Simulation summary

ωB97M-V/SMD//B3LYP-D4 predicts that the intermediate in the aqueous cleavage of the Si-Si bond of Si(SiH3)F2-SiH3 (a cluster model of silicon) by water (2 further explicit waters, in pure water, associative path; at this point: adduct) has a WBI of the Si–Si bond to the leaving group of 0.92, an IAO net charge q(Si) of the central atom of 1.18 e, a q_IAO(leaving Si) of 0.30 e and a Si–O Wiberg index for the newly created bond of 0.64.